DFT results

* Nb5N7 (space group No. 71), wavelength: 633, thickness: 200: PBEsol C* 6, solar absorption efficiency of a flat surface 51 %, luminous transmittance in daylight (200 nm film) 0.0 %, hyperbolic bandwidth 0.22 eV, absolute reflectance anisotropy between polarizations at 633 nm 14 points
* BaIn2Ga2 (space group No. 139), wavelength: 633, thickness: 10: r2SCAN C* 5, solar absorption efficiency of a flat surface 38 %, luminous transmittance in daylight (10 nm film) 15 %, hyperbolic bandwidth 0.00 eV, absolute reflectance anisotropy between polarizations at 633 nm 1 points
* B2 LuPd, wavelength: 633, thickness: 10: PBEsol C* 24, solar absorption efficiency of a flat surface 36 %, luminous transmittance in daylight (10 nm film) 57 %, hyperbolic bandwidth 0.00 eV, absolute reflectance anisotropy between polarizations at 633 nm 0 points, spectrally averaged (400–700 nm) volume-normalised absorption of a small nanosphere in water 33.7 μm² per μm³
* Sc2Mg5Sn2C (space group R-3m), wavelength: 532, thickness: 10: PBEsol C* 5, solar absorption efficiency of a flat surface 22 %, luminous transmittance in daylight (10 nm film) 20 %, hyperbolic bandwidth 0.38 eV, absolute reflectance anisotropy between polarizations at 532 nm 1 points
* SrPt2Al2 (space group No. 139), wavelength: 633, thickness: 10: PBEsol C* 22, solar absorption efficiency of a flat surface 31 %, luminous transmittance in daylight (10 nm film) 39 %, hyperbolic bandwidth 0.00 eV, absolute reflectance anisotropy between polarizations at 633 nm 8 points
* Zr2B2C (space group R-3m), wavelength: 633, thickness: 10: PBE C* 3, solar absorption efficiency of a flat surface 48 %, VLT of a 10 nm film 26 %, hyperbolic bandwidth 0.00 eV
* BaAcTe2 (space group P63/mmc), wavelength: 633, thickness: 200: PBEsol C* 16, solar absorption efficiency of a flat surface 69 %, luminous transmittance in daylight (200 nm film) 20 %, hyperbolic bandwidth 0.00 eV, absolute reflectance anisotropy between polarizations at 633 nm 4 points
* Ir4ZnB3 (space group No. 47), wavelength: 633, thickness: 10: PBEsol C* 2, solar absorption efficiency of a flat surface 45 %, luminous transmittance in daylight (10 nm film) 28 %, hyperbolic bandwidth 0.00 eV, absolute reflectance anisotropy between polarizations at 633 nm 13 points, spectrally averaged (400–700 nm) volume-normalised absorption of a small nanosphere in water 13.2 μm² per μm³
* IrSn (space group No. 198), wavelength: 633, thickness: 10: PBEsol C* 8, solar absorption efficiency of a flat surface 47 %, luminous transmittance in daylight (10 nm film) 18 %, hyperbolic bandwidth 0.00 eV, absolute reflectance anisotropy between polarizations at 633 nm 0 points, spectrally averaged (400–700 nm) volume-normalised absorption of a small nanosphere in water 11.4 μm² per μm³
* Li2La2Ge3 (space group Cmcm), wavelength: 633, thickness: 10: r2SCAN+rVV10 C* 2, solar absorption efficiency of a flat surface 54 %, VLT of a 10 nm film 25 %, hyperbolic bandwidth 0.00 eV
* NaTiTaS4 (space group P2/m), wavelength: 633, thickness: 10: PBEsol C* 24, solar absorption efficiency of a flat surface 61 %, luminous transmittance in daylight (10 nm film) 72 %, hyperbolic bandwidth 0.47 eV, absolute reflectance anisotropy between polarizations at 633 nm 24 points, spectrally averaged (400–700 nm) volume-normalised absorption of a small nanosphere in water 20.4 μm² per μm³
* Th3HgC (space group No. 221), wavelength: 450, thickness: 10: PBEsol C* 2, solar absorption efficiency of a flat surface 36 %, luminous transmittance in daylight (10 nm film) 20 %, hyperbolic bandwidth 0.00 eV, absolute reflectance anisotropy between polarizations at 450 nm 0 points